First-principles data

| Compound | Symmetry | Case | Functional | Remark | Result |
|---|---|---|---|---|---|
| Sc2Se2S | Fddd, orthorhombic | - | HSE06 hybrid DFT | - | calculated lowest direct bandgap 1.63 eV |
| RbAgHfTe3 | P21/m | - | strained cells' levels (r2SCAN, without spin-orbit coupling) | - | deformation potential constant for holes 1.9 eV |
| Cd3MnTe4 | I-42m, tetragonal | temperature: 300 | r2SCAN meta-GGA | without scattering by spins | r2SCAN Boltzmann-transport lattice thermal conductivity κl along the best-conducting direction at 300 K 4.97 W/mK; κL (avg., isotopically pure, 300 K, r2SCAN-BTE) 4.96 W/mK; BTE-calculated LTC along the a axis at 300 K using r2SCAN 4.97 W/mK; κL along b at 300 K (r2SCAN, phonon BTE) 4.97 W/mK; c-axis κ_lat at 300 K from first-principles Boltzmann transport (r²SCAN) 4.77 W/mK |
| Nb3Te | Pm-3n, cubic | - | r2SCAN meta-GGA | - | transport spin polarisation Pt (negative for minority spin) 0.00 %; ħω_p (minimum over directions) 4.61 eV; maximum directional plasma frequency ωp,max 4.61 eV; ρλ figure of merit 12.8 10⁻¹⁶ Ω m²; best-axis resistivity scaling figure of merit ρ0 × λ 12.8 10⁻¹⁶ Ω m²; resistivity–mean free path product along the least favorable axis 12.8 10⁻¹⁶ Ω m² |
| ScPd | Pm-3m, cubic | (221) slab | r2SCAN meta-GGA | - | surface energy per unit area 1.45 J m-2 |
| Li3YAs2 | P-3m1, trigonal | - | r2SCAN meta-GGA | - | volume per atom 17.5 Å³/atom |
| CdGe2I6 | P-31m, trigonal | - | r2SCAN+rVV10 | - | volume per atom 35.7 Å³/atom |
| Sc2AgSi2 | P4/mbm, tetragonal | - | r2SCAN+rVV10, for the best-conducting or the mean polarisation | above a zero of ε1 at 1.10 eV that is too damped to count | lowest plasmon energy (best-conducting or mean polarization) 15.76 eV |
| Ga2SiTe | I-42d | - | derived from AMSET without the carriers' screening of phonons (r2SCAN's bands fitted to HSE06's, with spin-orbit coupling), and from the phonons' Boltzmann equation (r2SCAN) | - | maximum p-type thermoelectric figure of merit at 600 K (κL scaled from 300 K) 0.267 |
| Ho3ScO6 | R-3 | (21-34) surface | r2SCAN+rVV10 | - | surface energy per unit area 1.61 J m-2 |
| MnSn2O6 | P42/mnm | - | r2SCAN+U | - | calculated lowest direct bandgap 1.68 eV |
| Zn2GeS4 | I-42m, tetragonal | - | HSE06 hybrid DFT | - | calculated lowest direct bandgap 3.62 eV; calculated band gap including spin-orbit coupling 3.60 eV |
| PbSc2Te4 | I4_1/amd, tetragonal | - | r2SCAN+rVV10 | - | volume per atom 31.6 Å³/atom |
| Sc2AlSi2 | P4/mbm, tetragonal | - | r2SCAN+rVV10, from the optical spectrum | - | conduction-electron plasma energy 3.38 eV |
| Sr3P4 | Fdd2 | - | r2SCAN+rVV10 | - | mass density 3.56 g/cc; energy above the convex hull of competing phases -21 meV atom⁻¹; cohesive energy Ec 4.02 eV/atom |
| BaCuP | P63/mmc | - | r2SCAN meta-GGA | - | mass density 5.50 g/cc; energy above the convex hull of competing phases -60 meV atom⁻¹; cohesive energy Ec 3.99 eV/atom; density of states at the Fermi level 0.11 per eV per atom |
| Fe4CoSi | P4/mmm, tetragonal | (102) slab | r2SCAN meta-GGA | - | surface energy per unit area 2.40 J m-2 |
| LaSc3Se6 | P2_1/m, monoclinic | - | r2SCAN meta-GGA | - | r2SCAN Boltzmann-transport lattice thermal conductivity κl along the best-conducting direction at 300 K 2.99 W/mK; κL (avg., isotopically pure, 300 K, r2SCAN-BTE) 2.06 W/mK; τ_4ph⁻¹/τ_tot⁻¹ for heat-carrying modes (r2SCAN-BTE, T = 300 K) 6.6 %; Λ50 at 300 K (phonon BTE, r2SCAN) 13.9 nm; BTE-calculated LTC along the a axis at 300 K using r2SCAN 1.24 W/mK; κL along b at 300 K (r2SCAN, phonon BTE) 2.99 W/mK |
| PdAgTl | P6_3/mmc, hexagonal | - | r2SCAN+rVV10 | - | ωp (E ∥ a) 7.58 eV; plasma frequency ωp along b 7.58 eV; c-axis plasma frequency 7.12 eV; maximum directional plasma frequency ωp,max 7.58 eV |
| VMoAs2 | Pmc2_1, orthorhombic | - | r2SCAN meta-GGA | - | formation energy from the elements -0.45 eV/atom |
| YRu2SiC | Cmcm, orthorhombic | (110) slab | r2SCAN meta-GGA | - | surface energy per unit area 2.16 J m-2 |
| Na2Mn(SO4)2 | C2/c, monoclinic | - | r2SCAN+U | - | calculated band gap Eg 5.01 eV |
| V4SiN3 | P6_3/mmc, hexagonal | (10-12) slab | GGA-PBEsol | - | surface energy per unit area 1.54 J m-2 |
| K2NdP5O15 | Cc, monoclinic | - | r2SCAN meta-GGA | 4f moments left out | magnetic moment 0.00 Bohr magnetons per atom |